Simulation summary

Calculations on Sr2PdSe [R-3m] with vdW-DF2 yield an E_form of -1.60 eV atom⁻¹.
With DFT (r2SCAN), we obtain for Cs2MgZnAg2Se4 [C222] an E_form of -1.01 eV atom⁻¹.